First-principles data

ordered Cd0.25Zn0.75S0.75Se0.25 (space group R3m)
functional: PBEsol
average high-frequency dielectric constant: 6.505
isotropically averaged refractive index n(λ → ∞): 2.550

ordered Sc0.5In0.5N (space group P3m1)
functional: PBEsol
average high-frequency dielectric constant: 6.943

rock-salt NaCl
functional: BLYP
average high-frequency dielectric constant: 2.486
isotropically averaged refractive index n(λ → ∞): 1.577
ne − no: 0.000
observed: electronic permittivity 2.25 (cubic), refractive index 1.5443 (halite, at 589 nm, 291 K)

Na5LiC6 (space group Imm2)
functional: r²SCAN
average high-frequency dielectric constant: 2.586
isotropically averaged refractive index n(λ → ∞): 1.608

GaAl2SbAs2 (space group F222)
functional: PBE
remark: doubtful
average high-frequency dielectric constant: 12.78
isotropically averaged refractive index n(λ → ∞): 3.574

TiPtSi (space group F-43m)
functional: r²SCAN
remark: doubtful
average high-frequency dielectric constant: 16.33
isotropically averaged refractive index n(λ → ∞): 4.042

Li3AlGa2S6 (space group C2)
functional: r²SCAN+D3(BJ)-ATM
average high-frequency dielectric constant: 5.050

ordered CsBr0.5Cl0.5 (space group P4/mmm)
functional: PBEsol
average high-frequency dielectric constant: 3.074
isotropically averaged refractive index n(λ → ∞): 1.753
ne − no: 0.003